Calculated properties

KBS2O8 (P4/ncc) / DFT-r2SCAN / highest LO frequency of the IR-active modes 1421 cm^-1
MnTe6O13 (R-3) / r²SCAN+U and HSE06 / highest LO frequency of the IR-active modes 796 cm^-1